First-principles data

polar orthorhombic (Pca21) ZrO2 with Ca on 3.12% of the cation sites and compensating vacancies on 1.56% of the O sites, (001) film at +2% biaxial strain, one quasi-random Zr31CaO63 cell, single domain, axis 1 the long one and 3 along the polarization as counted from fluorite
functional: DFT (LDA)
remark: not checked against measurements
stiffness coefficient C11: 305 GPa
stiffness coefficient C22: 358 GPa
stiffness coefficient C33: 335 GPa
stiffness coefficient C23: 113 GPa
stiffness coefficient C13: 99 GPa
stiffness coefficient C12: 106 GPa

HfO2 (Pca2₁) doped with Ce at 6.25% of the cation sublattice, (111) film, -2% biaxial strain, Hf30Ce2O64 SQS cell, single domain, axis 1 = long axis, axis 3 ∥ P (fluorite reference)
functional: DFT (LDA)
remark: not checked against measurements
stiffness coefficient C11: 452 GPa
stiffness coefficient C22: 425 GPa
stiffness coefficient C33: 399 GPa
stiffness coefficient C23: 154 GPa
stiffness coefficient C13: 158 GPa
stiffness coefficient C12: 197 GPa

HfO2:Dy (Pca2₁, 12.5% cation-site substitution, 3.12% of O sites vacant for charge balance), unstressed, one Hf28Dy4O62 special quasi-random structure, single-domain, long axis labelled 1, positive 3 along the polarization relative to the fluorite parent phase
functional: DFT-HSE06
remark: not checked against measurements
stiffness coefficient C11: 324 GPa
stiffness coefficient C22: 386 GPa
stiffness coefficient C33: 390 GPa
stiffness coefficient C23: 130 GPa
stiffness coefficient C13: 102 GPa
stiffness coefficient C12: 135 GPa

HfO2 in the polar orthorhombic Pca2_1 structure with Al replacing 12.5% and Ge replacing 6.25% of the cations, charge-balanced by vacancies on 3.12% of the O sites, unstressed, one Hf26Al4Ge2O62 special quasi-random structure, single-domain, long axis labelled 1, positive 3 along the polarization relative to the fluorite parent phase
functional: DFT-HSE06
remark: not checked against measurements; the polar phase is strongly distorted
stiffness coefficient C11: 254 GPa
stiffness coefficient C22: 371 GPa
stiffness coefficient C33: 371 GPa
stiffness coefficient C23: 128 GPa
stiffness coefficient C13: 77 GPa
stiffness coefficient C12: 110 GPa